Calculated properties

a-Ga-Zn-O (cation ratio Ga:Zn = 1:5), O atom (neighbours Ga at 1.91 Å (which has 3 O), Zn at 2.00 Å (4 O), Zn at 2.00 Å (4 O), Zn at 2.17 Å (4 O); 2.48 Å from the defect) at an O vacancy (charge 0; the missing O was bonded to 1 Ga and 3 Zn; nearest metals Ga at 1.4 Å, Zn at 1.7 Å, Zn at 2.0 Å, Zn at 2.3 Å and Zn at 3.4 Å); r2SCAN ΔSCF (remark: not checked against measurements; a learned potential made the glass); core-level O 1s binding-energy shift (relative to its element's mean in the defect-free film): 0.22 eV